Calculated properties

Cd2O5Te [C2/c] by PBE0 (remark: without LO-TO splitting) -> highest phonon wavenumber at q = 0 (without LO–TO splitting) 787 cm-1
rock-salt YN [Fm-3m] by r2SCANh (remark: without LO-TO splitting) -> highest phonon wavenumber at q = 0 (without LO–TO splitting) 202 cm-1